Calculated properties

With HSEsol, we obtain for Ag15Cd8SnGe8BSe31 in P1 a total magnetic moment per atom of 0.00 μ_B/atom.